Calculated properties

Compound  Symmetry  Case  Theory  Remark  Result
ordered In$_{0.25}$Ga$_{0.75}$N  No. 156  small electron polaron  DFT-r2SCAN  no self-trapped carrier was found  trapping energy 0.00 eV
beta-GeSe$_2$  -  interstitial Ge (Ge$_\text{i}$)  r²SCAN+rVV10 with HSE06 band edges  further charges may be stable  zero phonon line (hole capture at charge +1) 1.23 eV; relaxation energy (hole capture at charge +1) 0.40 eV; mean phonon energy (hole capture at charge +1) 18 meV; classical barrier to nonradiative capture (hole capture at charge +1) 0.43 eV; emission peak if radiative (hole capture at charge +1) 0.83 eV; emission width at 300 K (hole capture at charge +1) 0.35 eV
CoO$_2$  No. 12  -  r²SCAN+U+rVV10  -  formation energy -0.81 eV per atom
trigonal FeGa$_2$S$_4$  -  (0001) slab, S termination above Ga, from the bulk band edges  r²SCAN+rVV10  -  ionization potential 4.55 eV
normal spinel Mg$_2$TiO$_4$  -  substitutional Al impurity at the Ti site (Al$_\text{Ti}$)  r²SCAN with HSE06 band edges  further charges may be stable  unpaired electrons (charge 0) 1; unpaired electrons (charge -1) 0.00
YScPt$_2$Ga$_4$  No. 38  (001) slab, Pt termination above 2 Ga  DFT-r2SCAN  -  work function 4.49 eV
AlSnSbO$_6$  No. 163  substitutional Si impurity at the Al site (Si$_\text{Al}$)  DFT-HSE06  further charges may be stable  transition level above valence band (+1/0) 3.53 eV; transition level below conduction band (+1/0) 0.03 eV
RbAlSiO$_4$  No. 33  antisite Al on the Si sublattice (Al$_\text{Si}$)  r²SCAN with HSE06 band edges  further charges may be stable  unpaired electrons (charge 0) 1; unpaired electrons (charge -1) 0.00